PBE+D3(BJ) predicts that LiZn (P42/mmc) (remark: doubtful: it includes the strain energy of another functional's geometry) has an energy relative to the ordered Fd-3m structure of 43.58 meV per atom.

PW91 predicts that GaN2Sc (R-3m) (remark: doubtful: it includes the strain energy of another functional's geometry) has an energy relative to the ordered Fd-3m structure of -5.798 meV per atom.